DFT results

According to BEEF-vdW, the (101) NiAuIn4 surface (P4/mmm, no. 123) (film thickness 14.6 Å) has a work function Φ of 4.23 eV.